Simulation summary

Crystal	System	Theory	min. d(O–Pd), adsorbate O to surface Pd [Å]
O2 on clean Pd(111)	molecularly adsorbed at 0.95 per nm²	rev-vdW-DF2	2.01